crystal  space group  case  theory  result
La$_2$Pt$_2$Pd$_4$B  I4/mmm  neutral interstitial La, simulation box of 36 atoms  DFT (PBEsol)  density of states within about 0.4 eV of the Fermi level 0.382 states/eV per atom
HfTaVC$_2$ (11$\bar{2}$0)  R3m  film 9.3 angstroms in thickness  DFT (PBEsol)  density of states within about 0.2 eV of the Fermi level 0.526 states/eV per atom
Mn$_4$PSb$_3$  Pm  -  DFT (PBEsol)  volume 15.9 Å³ per atom
CaScCu$_2$Ga$_2$  P$\bar{3}$m1  -  DFT (r2SCAN)  density of states within about 0.4 eV of the Fermi level 0.460 states/eV per atom
Ti3AlC  Pm-3m  Ge substituting for C, 1 in 8  DFT (PBEsol)  density of states within about 0.4 eV of the Fermi level 0.733 states/eV per atom
RhIn$_2$ (311)  Fm$\bar{3}$m  film 11.4 angstroms in thickness  hybrid DFT (HSE06)  work function 4.00 eV
Si2CGe  Pmm2  Sn substituting for Si (site 6 of 6), 1 in 24  DFT (LDA)  density of states within about 0.4 eV of the Fermi level 0.128 states/eV per atom
AlTiTaO6  P42nm  -  hybrid DFT (HSE06)  calculated band gap 3.70 eV